First-principles data

Sc3RhCo2Ge3 (Amm2), (010) surface, 11.0 Å film by r²SCAN -> mean distance to the closest neighbouring atom 2.522 Å, separation of the film's two opposite outermost atomic planes 9.818 Å, smallest interatomic separation 2.354 Å